Computed values

[r²SCAN+rVV10] Bi3TeCl7 [P3m1]: average QTAIM atomic volume of Bi = 22.0 Å^3, average QTAIM atomic volume of Te = 42.7 Å^3, average QTAIM atomic volume of Cl = 34.2 Å^3
[DFT (r2SCAN)] PdAu6Zn [I4/mmm]: Zn quadrupolar coupling magnitude = 0.564 MHz, highest pure quadrupole resonance frequency of zinc = 0.169 MHz